First-principles data

r2SCAN+SOC gives the (100) surface plane of Y3Pt (Pnma) (10.5 Å film) (remark: doubtful: it includes the strain energy of another functional's geometry) a surface formation energy of 1.17 J/m^2.